Computed values

According to PBE with spin-orbit coupling, by independent particles and with the shift to HSE06's gap, where absorption reaches 1 per μm, Ag2MgF4 (I4/mmm) (gap: HSE06, wavelength: 589, thickness: 500) (remark: by direct transitions alone, 0.78 eV above the indirect gap) has a photon energy at α = 1 × 10⁴ cm⁻¹ including spin-orbit coupling (SOC) of 4.10 eV.